Simulation summary

Q: What does RPA@r2SCAN give for tetragonal AuNi₂Zn (I4̄m2)?
A: The E_form is -0.14 eV atom⁻¹.